Computed values

Formula	Space group	Method	Remark	Result	experiment
PbF4 (lead(IV) fluoride)	I4/mmm, no. 139	DFT-HSE06	-	calculated least direct gap 4.68 eV; density 5.92 g/cm³; energy above competing phases -154 meV/atom	density = 6.7 g/cm³
BaZnS2	Pnma, no. 62	DFT-PBEsol	-	calculated least direct gap 1.81 eV	-
Be3BN3	P6_3cm, no. 185	DFT-PBE	-	calculated least direct gap 1.26 eV	-
Be5Ga2Te8	I-4m2, no. 119	DFT-HSE06	-	calculated least direct gap 1.09 eV	-
Rb2LiAlF6	R-3m, no. 166	DFT-r2SCAN	-	calculated least direct gap 8.50 eV	-
Li2CdGeO4	Pmn21	DFT-PBE	-	calculated least direct gap 2.60 eV	-
Fr2CdPbPo4	C2, no. 5	r2SCAN+rVV10	-	calculated least direct gap 0.49 eV	-
Ag2BiTeI3	Cm, no. 8	DFT-HSE06	-	calculated least direct gap 1.78 eV	-
HfSnO4	P2_12_12, no. 18	r2SCANh	-	calculated least direct gap 4.80 eV; density 8.35 g/cm³; energy above competing phases 39 meV/atom	-
CaSeO3 (calcium selenite)	P2_1/c, no. 14	DFT-HSE06	-	calculated least direct gap 6.08 eV	-
Li2MgSnS4	Pmn2_1, no. 31	DFT-HSE06	-	calculated least direct gap 3.49 eV	-
Cs5Zr2Br2F11	C2/m, no. 12	DFT-HSE06	-	calculated least direct gap 5.29 eV	-
DyI3 (dysprosium(III) iodide)	Cmcm, no. 63	DFT-HSE06	4f levels left out	calculated least direct gap 2.68 eV	-
CaLa4ON4	Imm2, no. 44	DFT-HSE06	-	calculated least direct gap 1.54 eV; density 6.22 g/cm³; energy above competing phases 31 meV/atom	-
LiH4BO4 (lithium tetrahydroxyborate)	I-4, no. 82	DFT-HSE06	-	calculated least direct gap 7.44 eV	-
Na2TiO3	Fddd, no. 70	DFT-r2SCAN	-	calculated least direct gap 3.48 eV	-